formula, space group, system, functional, remark, result
FeHf4, "I4/m, tetragonal", "(1 0 0)-oriented surface, slab thickness = 7.7 Å", LDA+SOC, -, net moment 0.00 μB/atom
VTi2Zr2N5, "I4mm, tetragonal", "(1 1 0)-oriented surface, slab thickness = 6.5 Å", PBEsol, -, work function 2.73 eV
Cs2SeCl6, "Fm-3m, cubic", "(1 1 0)-oriented surface, slab thickness = 3.6 Å", r2SCAN, -, electron affinity 3.62 eV
ZnPtSr, "P-6m2, hexagonal", -, optB88-vdW, -, density of states within about 0.2 eV of the Fermi level 0.359 states/eV per atom; mean Fermi velocity 7.070 10⁵ m/s
Mn5ZnGa2, I4/mmm, -, MACE-MPA-0 (machine-learned potential), -, energy of formation -0.03 eV/atom
BiMnO4, -, "(110) surface slab, thickness ≈ 8 Å, indices referred to the ordered cell", r2SCAN, -, work function 6.10 eV
Sn4Ir3, -, "(10-11) surface slab, t ≈ 7 Å, outermost Sn atoms replaced with Ge", PBEsol, -, mean distance to the nearest neighbour 2.579 Å; height between the outermost atoms 4.741 Å; distance from a replaced site to the nearest atom of the rest of the film 2.498 Å
Pt3SrSi2, "P6_3/mmc, hexagonal", -, PBEsol, doubtful, density of states within about 0.4 eV of the Fermi level 0.412 states/eV per atom
ScSbTe, "I4/mmm, tetragonal", "bromine replacing tellurium (Br_Te), 1 in every 10 substituted", PBEsol, doubtful, substitution energy -0.71 eV
InMgCa, "I4/mmm, tetragonal", "neutral indium vacancy (V_In), 30-atom supercell", mTASK, -, density of states within about 0.4 eV of the Fermi level 0.480 states/eV per atom
Co3Ta, "P6_3/mmc, hexagonal", -, PBEsol+DMFT, -, largest lasting moment of a d shell in the paramagnet 0.213 μB; largest instantaneous moment of a d shell 1.441 μB; mass enhancement of the quasiparticles 1.472
Ga2CuTe4, "I-42m, tetragonal", "(1 0 1)-oriented surface, slab thickness = 5.2 Å", PBEsol, -, surface energy 0.45 J/m2
Ca4NBiSe, "Cmcm, orthorhombic", -, r2SCAN, -, lattice constant a 6.698 Å; lattice constant b 15.68 Å; lattice constant c 6.723 Å
BaAu2In, R-3m, "La substituting for Ba, 1 in 8", r2SCAN, -, substitution energy 0.15 eV
MnFeSi, P-62m, "(10-10) surface, 21.8 Å film", HSEsol, -, net moment 1.80 μB/atom
Zn4CdMg3S8, "Cm, monoclinic", "neutral interstitial copper (Cu_i), 32-atom supercell, referenced to the pure elements", r2SCAN, -, defect formation energy 2.80 eV